At the PBE+D3(BJ) level, a neutral Al vacancy (4-fold site) in Al4SiO8 in C2/m (26-atom cell, from the pure elements) (remark: doubtful: it includes the strain energy of another functional's geometry) shows a ΔE_f of 11.84 eV. At the DFT (r2SCAN) level, a neutral Cu interstitial in In2Ge2O7 in Fd-3m (44-atom cell, from the pure elements) shows a ΔE_f of 4.48 eV.